First-principles data

formula; space group; method; optical dielectric constant calculated with r2SCAN; lab value
wurtzite MgTe; -; r²SCAN; 4.96; -
orthorhombic MgP2; Pna21, #33; r²SCAN; 6.79; -
tetragonal MgHgZn2Se4; I-42m, #121; r²SCAN; 6.49; -
orthorhombic Zn2AlO2N; Cmc21, #36; r²SCAN; 4.14; -
cubic ordered In0.125Ga0.875As; F-43m, #216; r²SCAN; 11.99; -
monoclinic Ag2SiS3; P21/c, #14; r²SCAN; 5.96; -
orthorhombic ScInO3; Ibca, #73; r²SCAN; 4.20; -
triclinic PbCd3Zn8Te12; P1, #1; r²SCAN; 8.07; -
SrTiTeO6; P-31c; r²SCAN; 3.74; -
2H-MoS2; P63/mmc, #194; r²SCAN; 11.73; electronic permittivity = 15.2 (2H, in the basal plane, 298 K, Lorentz oscillator reflectance fit)
rhombohedral ZnGaAsS; R3m, #160; r²SCAN; 7.95; -
Ca2CdZn2Se5; I-4m2; r²SCAN; 5.20; -
cubic TiSiO4; F-43m, #216; r²SCAN; 2.46; -
tetragonal Tl2HgSnSe4; I-42m, #121; r²SCAN; 9.26; -
cubic La2Zr2O7; Fd-3m, #227; r²SCAN; 4.46; -
hexagonal InTe; P63/mmc, #194; r²SCAN; 8.95; -
orthorhombic ordered InAs0.75P0.25; Pmm2, #25; r²SCAN; 12.07; -
MgGa2GeN4; I-42m; r²SCAN; 5.13; -
tetragonal Cu2MgGeTe4; I-42m, #121; r²SCAN; 12.38; -
tetragonal ordered CdSe0.5S0.5; I-42d, #122; r²SCAN; 6.01; -
Cu2MgSnTe4; I-42m; r²SCAN; 11.78; -
orthorhombic ordered Mg0.2Zn0.8S; Cmc21, #36; r²SCAN; 5.01; -
monoclinic TlNbOI4; C2, #5; r²SCAN; 7.82; -
SrCaLaBiO6; Pc; r²SCAN; 4.16; -
tetragonal Al2BiSb; I-42d, #122; r²SCAN; 12.01; -
TiSn4O10; P-1; r²SCAN; 4.54; -
rhombohedral ZnInGaO4; R3m, #160; r²SCAN; 4.08; ZnInGaO4 (phase not stated): electronic permittivity = 3.6
Sr3As4; Fdd2; r²SCAN; 9.70; -
tetragonal NaInTe2; I4/mcm, #140; r²SCAN; 8.19; -
cubic CuBC4N4; P-43m, #215; r²SCAN; 3.12; -
α-P4S3; -; r²SCAN; 4.64; -
tetragonal AgAlGeSe4; I-4, #82; r²SCAN; 7.11; -